Computed values

- (001)-oriented polar orthorhombic HfO2 (space group Pca2_1) between short-circuited (110)-oriented tungsten electrodes, 8 cation planes thick, bcc W strained to fit the film, abrupt single-domain model, polarization counted from cubic fluorite, with 1/2 O added and 1/2 H added for each outermost cation at its top interface: PBEsol with a finer k-mesh on r²SCAN+rVV10 geometries (remark: not checked against measurements) [E(P↑) − E(P↓)]/A 0.04 J m⁻²